Simulation summary

Task: estimate the r²SCAN result for Ca2Ni4GaSn3 (space group P-4m2).
Answer: nearest neighbours (Ni–Ga) 2.50 Å, nearest neighbours (Ni–Sn) 2.50 Å and nearest neighbours (Ca–Sn) 3.29 Å

Q: What does r2SCAN with spin–orbit coupling give for C₁₄H₁₇NO₂S₃ (space group P1̄)?
A: The valence spin splitting is 0.00 meV, the valence spin splitting coefficient α is 0.00 eV Å, the conduction spin splitting is 0.00 meV and the conduction spin splitting coefficient α is 0.00 eV Å.